First-principles data

Task: estimate the r²SCAN result for substitutionally Al-doped MgZnO2 (Pmc21, 12.5% of Zn sites, 2.6×10²¹ cm⁻³) (chemically ordered alloy, periodic neutral impurities, r2SCAN lattice of the undoped host, spin-orbit coupling neglected) (remark: not checked against measurements).
Answer: impurity potential seen by electrons 1.88 eV from EC at a crystal momentum transfer of 0.96 Å⁻¹ (rms matrix element × V_cell) 21 eV Å³